Computed values

Task: estimate the r²SCAN+rVV10 result for orthorhombic Cs₂NaHgCl₅ [No. 36].
Answer: n(Cs 5p) per atom summed over filled states 6.0, barycentre of the filled part of the Cs 5p band referenced to the valence band edge Ev -5.93 eV, n(Hg 5d) per atom summed over filled states 10, barycentre of the filled part of the Hg 5d band referenced to the valence band edge Ev -4.96 eV, n(Cl 3p) per atom summed over filled states 5.7 and barycentre of the filled part of the Cl 3p band referenced to the valence band edge Ev -1.00 eV

Task: estimate the r²SCAN+U shifted to the HSE06 gap result for YMnO3 [P21/c].
Answer: refractive index in the long-wavelength limit 2.06, optical dielectric constant 4.24, refractive index at 589 nm 2.13, zero-frequency electronic birefringence Δn(0) 0.178, Δn at 589 nm 0.241 and Abbe coefficient 17
Experiment gives YMnO3 (hexagonal, P63cm) a refractive index of 4 (far infrared, 15 to 50 cm-1, far-infrared transmission).

Task: estimate the DFT (r2SCAN) result for hexagonal Hf₄Zr₃ [No. 176].
Answer: ρλ along the worst axis 20.0 ×10⁻¹⁶ Ω m²

Q: What does DFT (r2SCAN) give for trigonal Tl₂HfF₆ [No. 164]?
A: The energy spacing of the two uppermost valence bands is 0.20 eV.

Task: estimate the r²SCAN+SOC result for trigonal LiTlAl₂Br₈ [No. 147].
Answer: spin splitting of the valence band 0.00 meV, k-linear spin-splitting coefficient of the valence band 0.00 eV Å, conduction-electron spin splitting 0.00 meV and conduction-band spin-splitting coefficient α 0.00 eV Å

Task: estimate the DFT (r2SCAN) result for tetragonal Sc₃TaRh₄ [No. 123].
Answer: ratio of absorption cross-section to particle volume for a small sphere suspended in water at wavelengths of 400 to 700 nm 19 μm²/μm³ and ratio of absorption cross-section to particle volume for a small sphere suspended in water at wavelengths of 700 to 1350 nm 5.8 μm²/μm³

Q: What does DFT (r2SCAN) give for monoclinic BaRhSn [No. 12]?
A: The n(Sn 5p) per atom summed over filled states is 3.1 and the centre of gravity of the occupied Sn 5p states with respect to the Fermi energy is -2.07 eV.

Task: estimate the DFT (r2SCAN) result for tetragonal YMnFeSi₂ [No. 119].
Answer: formation energy per atom -0.6 eV per atom

Q: What does DFT (r2SCAN) give for monoclinic Rh₃Zn₈ [No. 12]?
A: The nearest-neighbour bond length d(Rh–Zn) is 2.57 Å and the shortest Zn–Zn distance is 2.60 Å.

Q: What does DFT (r2SCAN) give for orthorhombic Ba₅Sr₂Zn [No. 55]?
A: The n(Ba 5p) per atom summed over filled states is 6.0, the centre of gravity of the occupied Ba 5p states with respect to the Fermi energy is -14.66 eV, the n(Zn 3d) per atom summed over filled states is 10 and the centre of gravity of the occupied Zn 3d states with respect to the Fermi energy is -7.12 eV.

Task: estimate the r²SCAN+rVV10 result for rhombohedral RbScGa₂Cl₆ [No. 146].
Answer: calculated direct gap Eg^dir 3.12 eV

Task: estimate the DFT (r2SCAN) result for Na2CuInF8 [P-1].
Answer: formation energy per atom -2.5 eV per atom

Q: What does DFT (r2SCAN) give for tetragonal NiIr₈ [No. 139]?
A: The calculated band gap in the presence of spin-orbit coupling is 0.00 eV.

Q: What does DFT (r2SCAN) give for tetragonal Zr₄NiGe [No. 97]?
A: The n(Zr 4d) per atom summed over filled states is 3.1, the centre of gravity of the occupied Zr 4d states with respect to the Fermi energy is -1.50 eV, the n(Ni 3d) per atom summed over filled states is 8.8, the centre of gravity of the occupied Ni 3d states with respect to the Fermi energy is -2.19 eV, the n(Ge 4s) per atom summed over filled states is 1.3 and the centre of gravity of the occupied Ge 4s states with respect to the Fermi energy is -9.07 eV.

Task: estimate the DFT (r2SCAN) result for MgMnRu2C [P4/mmm].
Answer: nearest-neighbour bond length d(Mn–C) 1.96 Å, nearest-neighbour bond length d(Ru–C) 2.04 Å and nearest-neighbour bond length d(Mg–Ru) 2.82 Å

Task: estimate the r²SCAN+SOC result for monoclinic GeSiON₂ [No. 4].
Answer: spin splitting of the valence band 3 meV and conduction-electron spin splitting 0.00 meV

Task: estimate the r²SCAN+rVV10 result for triclinic C₁₁H₇ClN₄O [No. 2].
Answer: energy spacing of the two uppermost valence bands 0.08 eV

Q: What does r²SCAN+rVV10 give for trigonal Na₃AmSb₂ [No. 164]?
A: The absolute local spin moment on Am including SOC is 6.24 μB.

Task: estimate the DFT (r2SCAN) result for Sr6RhRu2O12 [C2/m].
Answer: second-order elastic constant C44 63.7 GPa, second-order elastic constant C55 63.4 GPa, second-order elastic constant C66 108 GPa, second-order elastic constant C15 -0.3 GPa, second-order elastic constant C25 -0.6 GPa and second-order elastic constant C35 0.6 GPa

Q: What does DFT (r2SCAN) give for orthorhombic YRu₂AlC [No. 63]?
A: The mean Bader basin volume V_Bader of Y is 14.5 Å3, the mean Bader basin volume V_Bader of Ru is 21.8 Å3, the mean Bader basin volume V_Bader of Al is 7.1 Å3 and the mean Bader basin volume V_Bader of C is 12.8 Å3.

Task: estimate the DFT (r2SCAN) result for orthorhombic Ba₃Rh₂Sn₃ [No. 63].
Answer: Vzz(Rh) 5.18 ×10²¹ V/m² and Rh quadrupolar asymmetry parameter ηQ 0.66

Q: What does DFT (r2SCAN) give for trigonal NaMnTeO₆ [No. 163]?
A: The E above hull is 102 meV/atom, the energy of cohesion is 4.04 eV per atom, the crystal density is 4.45 g/cm3 and the formation energy E_f calculated with spin–orbit coupling (SOC) is -1.410 eV per atom.

Q: What does DFT (r2SCAN) give for orthorhombic SrPtSn₄ [No. 63]?
A: The DOS at the Fermi level is 0.43 per eV per atom.

Q: What does r²SCAN+rVV10 give for Ba4SnP4 [P42/nmc]?
A: The energy spacing of the two uppermost valence bands is 0.00 eV.